{"formula": "Al4P3Sb", "sg": "No. 1", "case": "substitutional Ge impurity at the P site (GeP) (site 2 of 3), 1 in 12", "xc": "r2SCAN+D3(BJ)", "remark": "doubtful: it includes the strain energy of another functional's geometry", "energy of substitution [eV]": 2.16}
{"formula": "Hf2ZrTiN4 (0 1 0) surface", "sg": "No. 12", "case": "6.3 Å film", "xc": "PET-OMat-S (machine-learned potential)", "surface energy γ [J m⁻²]": 2.37}
{"formula": "Hf4ZrSe10", "sg": "No. 12", "xc": "MACE-MPA-0+D3(BJ) (machine-learned potential)", "ΔHf [eV atom⁻¹]": -1.37}
{"formula": "Mo2S3Te", "sg": "Cm", "case": "sheet, 2 layers", "xc": "rev-vdW-DF2", "directionally averaged hole effective mass (harmonic mean) [m_0]": 1.809}
{"formula": "rutile GeO2", "sg": "P42/mnm", "case": "(100) surface, 8.9 Å film", "xc": "LDA", "remark": "doubtful: it includes the strain energy of another functional's geometry", "surface energy γ [J m⁻²]": 1.33}
{"formula": "CuInPI (11-20) surface", "sg": "No. 160", "case": "14.5 Å film", "xc": "LDA", "surface energy γ [J m⁻²]": 0.53}
{"formula": "zirconium nitride (10-10) surface", "sg": "No. 194", "case": "11.0 Å film", "xc": "WC", "density of electronic states g(E) within roughly 0.2 eV on either side of the Fermi level [states/eV per atom]": 0.390}
{"formula": "TiO2", "case": "(110) film, about 12 Å thick, with S for the outermost O", "xc": "r²SCAN", "remark": "doubtful", "density of electronic states g(E) within roughly 0.2 eV on either side of the Fermi level [states/eV per atom]": 0.156}